Within DFT (r2SCAN), Ti4Zr3VGe4 (space group I-42m) (remark: doubtful) is found to have an E_mix (ref. TiVGe and TiZrGe, both P4/nmm) of 33.36 meV atom⁻¹.